Computed values

When the As-N pair (As_C–N_C) in cubic diamond (C) (charge +1, spin 1/2, about Cs symmetry, nucleus: C with 3 C at 1.48 to 1.49 Å, with the most spin) is calculated with DD-PBE0 on HSE06 geometries, the carbon-13 contact hyperfine coupling is 156 MHz, the ¹³C anisotropic hyperfine parameter b (A∥ = a + 2b) is 70.6 MHz and the local spin population from Voronoi analysis is 0.589 electrons. We ran PBEsol on HSE06 geometries on the Mg-O pair (Mg_Si–O_C) in 4H-SiC (space group #186) (4H polytype, charge -1, spin 1/2, on the hexagonal site of C and the quasi-cubic site of Si, about Cs symmetry, nucleus: C with 4 Si at 1.88 to 1.90 Å, 4.45 Å from the atom with the most spin) and found that its carbon-13 contact hyperfine coupling is 29.2 MHz, its ¹³C anisotropic hyperfine parameter b (A∥ = a + 2b) is 1.90 MHz and its local spin population from Voronoi analysis is 0.022 electrons.